Computed values

Within RPA@r²SCAN, Cu3LaAs2 [P-3m1] is found to have an E_form of -0.60 eV atom⁻¹. Hf2Zr4FeSn2 [Amm2] was studied in r2SCAN, where its E_form equals -0.33 eV atom⁻¹. Within r2SCAN, BiNi2F9 [P321] is found to have an E_form of -2.11 eV atom⁻¹. InScNa2Cl6 [R3] (R3 order with 50% unlike pairs) was studied in r2SCAN (remark: doubtful: it includes the strain energy of another functional's geometry), where its E_form equals -2.00 eV atom⁻¹. Within HSE06, CaB2S4 [I4/m] is found to have an E_form of -0.95 eV atom⁻¹. Within r²SCAN+rVV10, CrMnF6 [R-3] is found to have an E_form of -2.96 eV atom⁻¹. Cd3Sn2Se4Te [Imm2] was studied in r2SCAN, where its E_form equals -0.44 eV atom⁻¹. In4NiPd [P4/mmm] was studied in WC (remark: doubtful: it includes the strain energy of another functional's geometry), where its E_form equals -0.22 eV atom⁻¹. Within PET-OMat-S (machine-learned potential), Co4Ir4Si3Ge [Pm] is found to have an E_form of -0.37 eV atom⁻¹. Within HSE06, Hg2SiSe4 [I-42m] is found to have an E_form of -0.41 eV atom⁻¹. Nb6PbO16 [Amm2] was studied in PBEsol, where its E_form equals -2.59 eV atom⁻¹. Within r2SCAN, BaSbAsO6 [P312] is found to have an E_form of -2.04 eV atom⁻¹.